1. Si, complex formed by In at a substitutional site and the vacancy, charge -2, spin 1/2, about C2h symmetry, nucleus: In with 6 Si at 2.81 to 2.83 Å, part of the defect, 2.83 Å from the atom with the most spin: HSE06 atomic spin population (Voronoi partitioning) -0.008 electrons, site-projected net spin of s character (PAW sphere) -0.014 electrons, atomic p spin population ρ_p (PAW sphere) -0.029 electrons, d-projected spin magnetization within the atom's PAW sphere 0.046 electrons